{"formula": "Ho₂NiSn₆", "sg": "No. 65", "xc": "r²SCAN", "volume-specific absorption cross-section σ_abs/V of a small sphere in H₂O (400–700 nm) [μm²/μm³]": 13, "volume-specific absorption cross-section σ_abs/V of a small sphere in H₂O (700–1350 nm) [μm²/μm³]": 4.3}
{"formula": "ordered Au₂Ga₀.₅Al₀.₅", "sg": "No. 14", "xc": "r²SCAN", "volume-specific absorption cross-section σ_abs/V of a small sphere in H₂O (400–700 nm) [μm²/μm³]": 15, "volume-specific absorption cross-section σ_abs/V of a small sphere in H₂O (700–1350 nm) [μm²/μm³]": 3.6}
{"formula": "ScCoPtAl", "sg": "No. 216", "xc": "r²SCAN", "volume-specific absorption cross-section σ_abs/V of a small sphere in H₂O (400–700 nm) [μm²/μm³]": 15, "volume-specific absorption cross-section σ_abs/V of a small sphere in H₂O (700–1350 nm) [μm²/μm³]": 5.6}
{"formula": "Pd8GaAs2", "sg": "Immm", "xc": "r²SCAN", "volume-specific absorption cross-section σ_abs/V of a small sphere in H₂O (400–700 nm) [μm²/μm³]": 17, "volume-specific absorption cross-section σ_abs/V of a small sphere in H₂O (700–1350 nm) [μm²/μm³]": 4.5}
{"formula": "Hf₂TiPt", "sg": "No. 123", "xc": "r²SCAN", "volume-specific absorption cross-section σ_abs/V of a small sphere in H₂O (400–700 nm) [μm²/μm³]": 19, "volume-specific absorption cross-section σ_abs/V of a small sphere in H₂O (700–1350 nm) [μm²/μm³]": 4.5}
{"formula": "LaRu3Ga2", "sg": "P6/mmm", "xc": "r²SCAN", "volume-specific absorption cross-section σ_abs/V of a small sphere in H₂O (400–700 nm) [μm²/μm³]": 19, "volume-specific absorption cross-section σ_abs/V of a small sphere in H₂O (700–1350 nm) [μm²/μm³]": 4.3}
{"formula": "Pd₇AlP₂Te₂", "sg": "No. 139", "xc": "r²SCAN", "volume-specific absorption cross-section σ_abs/V of a small sphere in H₂O (400–700 nm) [μm²/μm³]": 16, "volume-specific absorption cross-section σ_abs/V of a small sphere in H₂O (700–1350 nm) [μm²/μm³]": 3.0}
{"formula": "ScRh₂Al", "sg": "No. 225", "xc": "r²SCAN", "volume-specific absorption cross-section σ_abs/V of a small sphere in H₂O (400–700 nm) [μm²/μm³]": 18, "volume-specific absorption cross-section σ_abs/V of a small sphere in H₂O (700–1350 nm) [μm²/μm³]": 4.9}
{"formula": "La2RuRh3As4", "sg": "P-4m2", "xc": "r²SCAN", "volume-specific absorption cross-section σ_abs/V of a small sphere in H₂O (400–700 nm) [μm²/μm³]": 16, "volume-specific absorption cross-section σ_abs/V of a small sphere in H₂O (700–1350 nm) [μm²/μm³]": 6.4}
{"formula": "SrRu2Ge2", "sg": "I4/mmm", "xc": "r²SCAN", "volume-specific absorption cross-section σ_abs/V of a small sphere in H₂O (400–700 nm) [μm²/μm³]": 16, "volume-specific absorption cross-section σ_abs/V of a small sphere in H₂O (700–1350 nm) [μm²/μm³]": 8.0}
{"formula": "SrAgGa₃", "sg": "No. 119", "xc": "r²SCAN", "volume-specific absorption cross-section σ_abs/V of a small sphere in H₂O (400–700 nm) [μm²/μm³]": 14, "volume-specific absorption cross-section σ_abs/V of a small sphere in H₂O (700–1350 nm) [μm²/μm³]": 7.4}
{"formula": "Bi₂InSe₄", "sg": "No. 166", "xc": "r2SCAN+rVV10", "volume-specific absorption cross-section σ_abs/V of a small sphere in H₂O (400–700 nm) [μm²/μm³]": 8.7, "volume-specific absorption cross-section σ_abs/V of a small sphere in H₂O (700–1350 nm) [μm²/μm³]": 3.6}
{"formula": "La5NiGa2", "sg": "Pbam", "xc": "r²SCAN", "volume-specific absorption cross-section σ_abs/V of a small sphere in H₂O (400–700 nm) [μm²/μm³]": 19, "volume-specific absorption cross-section σ_abs/V of a small sphere in H₂O (700–1350 nm) [μm²/μm³]": 5.0}
{"formula": "MoNi3Pt3", "sg": "P63/m", "xc": "r²SCAN", "volume-specific absorption cross-section σ_abs/V of a small sphere in H₂O (400–700 nm) [μm²/μm³]": 9.5, "volume-specific absorption cross-section σ_abs/V of a small sphere in H₂O (700–1350 nm) [μm²/μm³]": 2.7}
{"formula": "Nb₁₂Sn₃As", "sg": "No. 47", "xc": "r²SCAN", "volume-specific absorption cross-section σ_abs/V of a small sphere in H₂O (400–700 nm) [μm²/μm³]": 11, "volume-specific absorption cross-section σ_abs/V of a small sphere in H₂O (700–1350 nm) [μm²/μm³]": 4.0}
{"formula": "Ba₂CaPd₄In₃", "sg": "No. 115", "xc": "r²SCAN", "volume-specific absorption cross-section σ_abs/V of a small sphere in H₂O (400–700 nm) [μm²/μm³]": 30, "volume-specific absorption cross-section σ_abs/V of a small sphere in H₂O (700–1350 nm) [μm²/μm³]": 6.2}